RhO2H [Pmn21, #31] / DFT (r2SCAN) / vibrational free energy (50 K) 132 meV/atom / vibrational free energy (100 K) 132 meV/atom / vibrational free energy (200 K) 128 meV/atom / vibrational free energy (298 K) 119 meV/atom / vibrational free energy (600 K) 66 meV/atom / vibrational free energy (1000 K) -50 meV/atom
SbAsSe3 [Pnma] / r2SCAN+rVV10 / vibrational free energy (50 K) 21 meV/atom / vibrational free energy (100 K) 14 meV/atom / vibrational free energy (200 K) -12 meV/atom / vibrational free energy (298 K) -51 meV/atom / vibrational free energy (600 K) -213 meV/atom / vibrational free energy (1000 K) -488 meV/atom
BiI3 [P-31m, #162] / r2SCAN+rVV10 / vibrational free energy (50 K) 10 meV/atom / vibrational free energy (100 K) -1 meV/atom / vibrational free energy (200 K) -41 meV/atom / vibrational free energy (298 K) -92 meV/atom / vibrational free energy (600 K) -295 meV/atom / vibrational free energy (1000 K) -624 meV/atom
Rh2ThSi2 [I4/mmm, #139] / DFT (r2SCAN) / vibrational free energy (50 K) 39 meV/atom / vibrational free energy (100 K) 36 meV/atom / vibrational free energy (200 K) 20 meV/atom / vibrational free energy (298 K) -5 meV/atom / vibrational free energy (600 K) -125 meV/atom / vibrational free energy (1000 K) -342 meV/atom
Heusler AlMnNi2 / DFT (r2SCAN) / vibrational free energy (50 K) 41 meV/atom / vibrational free energy (100 K) 39 meV/atom / vibrational free energy (200 K) 27 meV/atom / vibrational free energy (298 K) 4 meV/atom / vibrational free energy (600 K) -106 meV/atom / vibrational free energy (1000 K) -310 meV/atom
La2TeS2 [P-3m1, #164] / r2SCAN+rVV10 / vibrational free energy (50 K) 27 meV/atom / vibrational free energy (100 K) 22 meV/atom / vibrational free energy (200 K) 0.0 meV/atom / vibrational free energy (298 K) -34 meV/atom / vibrational free energy (600 K) -180 meV/atom / vibrational free energy (1000 K) -433 meV/atom
CuAu-type InCuS2 / DFT (r2SCAN) / vibrational free energy (50 K) 34 meV/atom / vibrational free energy (100 K) 30 meV/atom / vibrational free energy (200 K) 11 meV/atom / vibrational free energy (298 K) -19 meV/atom / vibrational free energy (600 K) -152 meV/atom / vibrational free energy (1000 K) -387 meV/atom
Zr2USr3N6 [C2/m, #12] / DFT (r2SCAN) / vibrational free energy (50 K) 52 meV/atom / vibrational free energy (100 K) 50 meV/atom / vibrational free energy (200 K) 39 meV/atom / vibrational free energy (298 K) 19 meV/atom / vibrational free energy (600 K) -81 meV/atom / vibrational free energy (1000 K) -271 meV/atom
NpI3 [Cmcm, #63] / r2SCAN+rVV10 / vibrational free energy (50 K) 13 meV/atom / vibrational free energy (100 K) 4 meV/atom / vibrational free energy (200 K) -31 meV/atom / vibrational free energy (298 K) -77 meV/atom / vibrational free energy (600 K) -264 meV/atom / vibrational free energy (1000 K) -573 meV/atom
PdCa3 [Pnma, #62] / DFT (r2SCAN) / vibrational free energy (50 K) 21 meV/atom / vibrational free energy (100 K) 15 meV/atom / vibrational free energy (200 K) -11 meV/atom / vibrational free energy (298 K) -49 meV/atom / vibrational free energy (600 K) -209 meV/atom / vibrational free energy (1000 K) -481 meV/atom
Ta2TiO6 [P42/mnm, #136] / r2SCAN+U / vibrational free energy (50 K) 66 meV/atom / vibrational free energy (100 K) 64 meV/atom / vibrational free energy (200 K) 55 meV/atom / vibrational free energy (298 K) 39 meV/atom / vibrational free energy (600 K) -48 meV/atom / vibrational free energy (1000 K) -218 meV/atom
ordered BaSe0.25S0.75 [P2/m, #10] / r2SCAN+rVV10 / vibrational free energy (50 K) 23 meV/atom / vibrational free energy (100 K) 17 meV/atom / vibrational free energy (200 K) -8 meV/atom / vibrational free energy (298 K) -45 meV/atom / vibrational free energy (600 K) -200 meV/atom / vibrational free energy (1000 K) -467 meV/atom
K2MnU3O11 [R-3c] / r2SCAN+U / vibrational free energy (50 K) 55 meV/atom / vibrational free energy (100 K) 53 meV/atom / vibrational free energy (200 K) 40 meV/atom / vibrational free energy (298 K) 19 meV/atom / vibrational free energy (600 K) -83 meV/atom / vibrational free energy (1000 K) -275 meV/atom
double perovskite LuLiCs2Cl6 / r2SCAN+rVV10 / vibrational free energy (50 K) 24 meV/atom / vibrational free energy (100 K) 18 meV/atom / vibrational free energy (200 K) -8 meV/atom / vibrational free energy (298 K) -45 meV/atom / vibrational free energy (600 K) -201 meV/atom / vibrational free energy (1000 K) -468 meV/atom
K2SmMoO8P [Ibca, #73] / DFT (r2SCAN) / vibrational free energy (50 K) 71 meV/atom / vibrational free energy (100 K) 68 meV/atom / vibrational free energy (200 K) 54 meV/atom / vibrational free energy (298 K) 34 meV/atom / vibrational free energy (600 K) -65 meV/atom / vibrational free energy (1000 K) -251 meV/atom
V2F7 [C2/c, #15] / r2SCAN+U / vibrational free energy (50 K) 57 meV/atom / vibrational free energy (100 K) 55 meV/atom / vibrational free energy (200 K) 43 meV/atom / vibrational free energy (298 K) 23 meV/atom / vibrational free energy (600 K) -77 meV/atom / vibrational free energy (1000 K) -266 meV/atom
K2PdC2 [P-3m1] / DFT (r2SCAN) / vibrational free energy (50 K) 57 meV/atom / vibrational free energy (100 K) 52 meV/atom / vibrational free energy (200 K) 33 meV/atom / vibrational free energy (298 K) 4 meV/atom / vibrational free energy (600 K) -123 meV/atom / vibrational free energy (1000 K) -347 meV/atom
V5Ge3B [P63/mcm] / DFT (r2SCAN) / vibrational free energy (50 K) 50 meV/atom / vibrational free energy (100 K) 49 meV/atom / vibrational free energy (200 K) 38 meV/atom / vibrational free energy (298 K) 19 meV/atom / vibrational free energy (600 K) -80 meV/atom / vibrational free energy (1000 K) -269 meV/atom
PtRb2F6 [P-3m1, #164] / DFT (r2SCAN) / vibrational free energy (50 K) 44 meV/atom / vibrational free energy (100 K) 40 meV/atom / vibrational free energy (200 K) 22 meV/atom / vibrational free energy (298 K) -6 meV/atom / vibrational free energy (600 K) -131 meV/atom / vibrational free energy (1000 K) -355 meV/atom
KLiSO4 [P31c] / DFT (r2SCAN) / vibrational free energy (50 K) 85 meV/atom / vibrational free energy (100 K) 82 meV/atom / vibrational free energy (200 K) 70 meV/atom / vibrational free energy (298 K) 52 meV/atom / vibrational free energy (600 K) -37 meV/atom / vibrational free energy (1000 K) -207 meV/atom
Mg2LaH7 [P41212, #92] / DFT (r2SCAN) / vibrational free energy (50 K) 135 meV/atom / vibrational free energy (100 K) 134 meV/atom / vibrational free energy (200 K) 129 meV/atom / vibrational free energy (298 K) 120 meV/atom / vibrational free energy (600 K) 70 meV/atom / vibrational free energy (1000 K) -41 meV/atom
ordered ZnTe0.25Se0.75 [R3m, #160] / r2SCAN+rVV10 / vibrational free energy (50 K) 27 meV/atom / vibrational free energy (100 K) 22 meV/atom / vibrational free energy (200 K) -1 meV/atom / vibrational free energy (298 K) -34 meV/atom / vibrational free energy (600 K) -180 meV/atom / vibrational free energy (1000 K) -433 meV/atom
Au2SrTe2 [P-3m1, #164] / r2SCAN+rVV10 / vibrational free energy (50 K) 14 meV/atom / vibrational free energy (100 K) 4 meV/atom / vibrational free energy (200 K) -31 meV/atom / vibrational free energy (298 K) -78 meV/atom / vibrational free energy (600 K) -267 meV/atom / vibrational free energy (1000 K) -578 meV/atom
VY3O6 [Cmc21, #36] / r2SCAN+U / vibrational free energy (50 K) 61 meV/atom / vibrational free energy (100 K) 59 meV/atom / vibrational free energy (200 K) 51 meV/atom / vibrational free energy (298 K) 34 meV/atom / vibrational free energy (600 K) -55 meV/atom / vibrational free energy (1000 K) -228 meV/atom
cubic FeS2 / DFT (r2SCAN) / vibrational free energy (50 K) 61 meV/atom / vibrational free energy (100 K) 60 meV/atom / vibrational free energy (200 K) 54 meV/atom / vibrational free energy (298 K) 40 meV/atom / vibrational free energy (600 K) -40 meV/atom / vibrational free energy (1000 K) -203 meV/atom
NaP4N7 [C2/c, #15] / DFT (r2SCAN) / vibrational free energy (50 K) 112 meV/atom / vibrational free energy (100 K) 111 meV/atom / vibrational free energy (200 K) 107 meV/atom / vibrational free energy (298 K) 97 meV/atom / vibrational free energy (600 K) 42 meV/atom / vibrational free energy (1000 K) -81 meV/atom
Nd3FeO6 [Cmc21] / r2SCAN+U / vibrational free energy (50 K) 57 meV/atom / vibrational free energy (100 K) 55 meV/atom / vibrational free energy (200 K) 44 meV/atom / vibrational free energy (298 K) 25 meV/atom / vibrational free energy (600 K) -71 meV/atom / vibrational free energy (1000 K) -255 meV/atom
forsterite (Mg2SiO4) [Pnma] / DFT (r2SCAN) / vibrational free energy (50 K) 87 meV/atom / vibrational free energy (100 K) 87 meV/atom / vibrational free energy (200 K) 82 meV/atom / vibrational free energy (298 K) 71 meV/atom / vibrational free energy (600 K) 6 meV/atom / vibrational free energy (1000 K) -132 meV/atom
IrS2 [Pnma, #62] / DFT (r2SCAN) / vibrational free energy (50 K) 51 meV/atom / vibrational free energy (100 K) 49 meV/atom / vibrational free energy (200 K) 39 meV/atom / vibrational free energy (298 K) 20 meV/atom / vibrational free energy (600 K) -78 meV/atom / vibrational free energy (1000 K) -265 meV/atom
SnFeMnTa [F-43m, #216] / DFT (r2SCAN) / vibrational free energy (50 K) 31 meV/atom / vibrational free energy (100 K) 28 meV/atom / vibrational free energy (200 K) 10 meV/atom / vibrational free energy (298 K) -19 meV/atom / vibrational free energy (600 K) -150 meV/atom / vibrational free energy (1000 K) -383 meV/atom
CoSb2S2O4F12 [P-1, #2] / r2SCAN+U+rVV10 / vibrational free energy (50 K) 62 meV/atom / vibrational free energy (100 K) 58 meV/atom / vibrational free energy (200 K) 43 meV/atom / vibrational free energy (298 K) 20 meV/atom / vibrational free energy (600 K) -88 meV/atom / vibrational free energy (1000 K) -287 meV/atom
TiZr2O6 [P42/mnm, #136] / DFT (r2SCAN) / vibrational free energy (50 K) 66 meV/atom / vibrational free energy (100 K) 65 meV/atom / vibrational free energy (200 K) 57 meV/atom / vibrational free energy (298 K) 41 meV/atom / vibrational free energy (600 K) -43 meV/atom / vibrational free energy (1000 K) -211 meV/atom